Computed values

1. potassium neodymium palladium oxide (KNdPdO3) (C2/m, #12): DFT (r2SCAN) density 5.99 g/cm³, energy above competing phases -12 meV/atom
2. Mn4FeSn3 intermetallic (P-31m, #162): DFT (r2SCAN) density 7.54 g/cm³, energy above competing phases 117 meV/atom, cohesive energy 3.36 eV/atom, states at Fermi level 0.48 per eV per atom
3. hafnium manganese nitride (Hf3MnN) (Cmcm, #63): DFT (r2SCAN) density 12.21 g/cm³, energy above competing phases 37 meV/atom, cohesive energy 6.27 eV/atom, states at Fermi level 0.66 per eV per atom
4. sodium tin selenide (Na2SnSe3) (P21/c, #14): DFT (r2SCAN) density 3.91 g/cm³, energy above competing phases 11 meV/atom, cohesive energy 3.10 eV/atom [experimental value: Na2SnSe3 (monoclinic): density = 3.92 g/cm³ (experimental density)]
5. niobium chromium silicide (NbCrSi) (P-62m, #189): DFT (r2SCAN) density 6.52 g/cm³, energy above competing phases 29 meV/atom, cohesive energy 5.33 eV/atom, states at Fermi level 0.48 per eV per atom [experimental value: density = 6.6 g/cm³ (Fe2P type, direct density measurement)]
6. yttrium rhenium boride (Y3ReB7) (Cmcm, #63): DFT (r2SCAN) density 6.70 g/cm³, energy above competing phases -29 meV/atom, cohesive energy 6.42 eV/atom, states at Fermi level 0.30 per eV per atom
7. Y2Ge2O7 (P21/m, #11): r2SCAN+rVV10 density 4.85 g/cm³, energy above competing phases 70 meV/atom, cohesive energy 6.20 eV/atom
8. YRuSn2 intermetallic (Cmcm, #63): DFT (r2SCAN) density 8.20 g/cm³, energy above competing phases -21 meV/atom, cohesive energy 4.79 eV/atom, states at Fermi level 0.38 per eV per atom
9. calcium titanium oxide (Ca4Ti4O11) (P1, #1): r2SCAN+rVV10 density 3.92 g/cm³, energy above competing phases 59 meV/atom, cohesive energy 6.51 eV/atom, states at Fermi level 0.23 per eV per atom
10. yttrium hafnium nitride (Y2HfN3) (Immm, #71): DFT (r2SCAN) density 8.22 g/cm³, energy above competing phases 22 meV/atom, cohesive energy 6.79 eV/atom, states at Fermi level 0.18 per eV per atom
11. Nd3Rh7Sb4 (C2/m): DFT (r2SCAN) density 9.85 g/cm³, energy above competing phases 8 meV/atom, states at Fermi level 0.66 per eV per atom
12. nickel molybdenum oxide (Ni2Mo3O8) (P63mc, #186): r2SCAN+U density 6.23 g/cm³, energy above competing phases 127 meV/atom
13. Mn2FeAl3 intermetallic (P4/mmm, #123): DFT (r2SCAN) density 5.15 g/cm³, energy above competing phases 17 meV/atom, cohesive energy 3.94 eV/atom, states at Fermi level 0.48 per eV per atom
14. magnesium tungsten nitride (Mg2WN3) (C2/c, #15): DFT (r2SCAN) density 6.44 g/cm³, energy above competing phases 137 meV/atom, cohesive energy 5.23 eV/atom, states at Fermi level 0.07 per eV per atom
15. La7ScTa8O8N16 (P1): hybrid DFT (HSE06) density 8.92 g/cm³, energy above competing phases 81 meV/atom
16. SrMg6Sn2 intermetallic (P4/mmm, #123): DFT (r2SCAN) density 3.37 g/cm³, energy above competing phases 49 meV/atom, cohesive energy 2.33 eV/atom, states at Fermi level 0.30 per eV per atom
17. Sr2CuCrO3S (P4/nmm): r2SCAN+rVV10 density 5.34 g/cm³, energy above competing phases 18 meV/atom, cohesive energy 5.27 eV/atom
18. Sm2GeO2(BO3)2 (C2/c, #15): DFT (r2SCAN) density 5.60 g/cm³, energy above competing phases 134 meV/atom
19. Sc3In5O12 (Ia-3d): DFT (r2SCAN) density 5.88 g/cm³, energy above competing phases 297 meV/atom, cohesive energy 5.21 eV/atom
20. quartz (SiO2) (P3121, #152), treated as non-magnetic: DFT (r2SCAN) density 2.63 g/cm³, cohesive energy 6.47 eV/atom [experimental value: SiO2 (α-quartz (low quartz), P3121): density = 2.65 g/cm³; SiO2 (α-quartz, P3221): cohesive energy = 1859 kJ/mol (298 K, enthalpy of atomisation from thermochemical data)]
21. Li2CdSnS4 (Pmn21): r2SCAN+rVV10 density 3.45 g/cm³, energy above competing phases -11 meV/atom, cohesive energy 3.54 eV/atom
22. Co2TiSi (Fm-3m): DFT (r2SCAN) density 6.90 g/cm³, energy above competing phases -98 meV/atom, cohesive energy 5.39 eV/atom, states at Fermi level 0.20 per eV per atom
23. Sr2NiScPO3 (P4/nmm, #129): DFT (PBEsol) density 4.90 g/cm³, energy above competing phases -4 meV/atom, states at Fermi level 0.19 per eV per atom
24. CrBe8Ge3Si4P16 (I-4, #82): DFT (r2SCAN) density 2.89 g/cm³, energy above competing phases 47 meV/atom, cohesive energy 4.07 eV/atom